{"compound": "Sr2Cu2CoO2Se2", "space_group": "I4/mmm", "method": "r2SCAN+rVV10", "formation energy [eV per atom]": -1.55}
{"compound": "LaGeSi", "space_group": "I4_1md", "method": "r2SCAN", "formation energy [eV per atom]": -0.70}
{"compound": "lanthanum magnesium titanate", "space_group": "P2_1/c", "method": "r2SCAN", "formation energy [eV per atom]": -3.58}
{"compound": "double perovskite barium magnesium tungstate", "method": "PBEsol", "formation energy [eV per atom]": -2.84}
{"compound": "YPtGe", "space_group": "Pnma", "method": "r2SCAN", "formation energy [eV per atom]": -1.23}
{"compound": "La2Pd3Cd", "space_group": "Pnma", "method": "r2SCAN", "formation energy [eV per atom]": -0.78}
{"compound": "K3GdBr3Cl3", "space_group": "P2_1", "method": "r2SCAN+rVV10", "formation energy [eV per atom]": -2.27}
{"compound": "Fe4Ga", "space_group": "I4/m", "method": "r2SCAN", "formation energy [eV per atom]": -0.03}
{"compound": "V32N3", "space_group": "P2/m", "method": "r2SCAN", "formation energy [eV per atom]": -0.29}
{"compound": "AgGa5S8", "space_group": "P-42m", "method": "HSE06", "formation energy [eV per atom]": -0.74}
{"compound": "NiGe2", "space_group": "Cmce", "method": "r2SCAN", "formation energy [eV per atom]": -0.09}
{"compound": "Hf3GaN", "space_group": "Cmcm", "method": "r2SCAN", "formation energy [eV per atom]": -1.13}
{"compound": "Ir7WN16", "space_group": "P1", "method": "r2SCAN", "formation energy [eV per atom]": 0.30}
{"compound": "Ag2MgSiTe4", "space_group": "I-4", "method": "r2SCANh", "formation energy [eV per atom]": -0.39}
{"compound": "KNaS2", "space_group": "P-62m", "method": "r2SCAN+rVV10", "formation energy [eV per atom]": -1.04}
{"compound": "Mg3In2Se6", "space_group": "R-3m", "method": "r2SCAN+rVV10", "formation energy [eV per atom]": -1.11}
{"compound": "HgCdTe2", "space_group": "R3m", "method": "r2SCAN", "formation energy [eV per atom]": -0.38}
{"compound": "Zn3WO6", "space_group": "R3", "method": "r2SCAN", "formation energy [eV per atom]": -1.88}
{"compound": "Zn16Si16Sb31As", "space_group": "C2", "method": "HSEsol", "formation energy [eV per atom]": -0.03}
{"compound": "TiW8", "space_group": "R-3", "method": "r2SCAN", "formation energy [eV per atom]": -0.06}
{"compound": "RbCo2Al9", "space_group": "P6/mmm", "method": "r2SCAN", "formation energy [eV per atom]": -0.27}
{"compound": "NaSn2P3", "space_group": "Cmc21", "method": "r2SCAN", "formation energy [eV per atom]": -0.14}
{"compound": "Gd4Si2O7Se3", "space_group": "I41/amd", "method": "r2SCAN", "formation energy [eV per atom]": -3.06}
{"compound": "lithium metahafnate", "space_group": "Cmmm", "method": "r2SCAN", "formation energy [eV per atom]": -3.00, "experiment": "Li2HfO3 (monoclinic, C2/c): formation enthalpy = -1774 kJ/mol (298 K)"}
{"compound": "Hf3GeN2", "space_group": "P63/mmc", "method": "r2SCAN", "formation energy [eV per atom]": -1.41}
{"compound": "AgAlSeS", "space_group": "Cc", "method": "HSE06", "formation energy [eV per atom]": -0.83}
{"compound": "Rh2MoO6", "space_group": "P4_2/mnm", "method": "r2SCAN+rVV10", "formation energy [eV per atom]": -1.47}
{"compound": "MgMo2O4", "space_group": "Fd-3m", "method": "r2SCAN", "formation energy [eV per atom]": -2.07}
{"compound": "Na3AgSn2O6", "space_group": "C2/m", "method": "HSE06", "formation energy [eV per atom]": -1.51}
{"compound": "ZnAlSbTe", "space_group": "R3m", "method": "r2SCAN+rVV10", "formation energy [eV per atom]": -0.38}
{"compound": "LaIrCu", "space_group": "Imma", "method": "r2SCAN", "formation energy [eV per atom]": -0.50}
{"compound": "Y36Ir12O11", "space_group": "P2/m", "system": "non-spin-polarized", "method": "r2SCAN", "formation energy [eV per atom]": -1.61}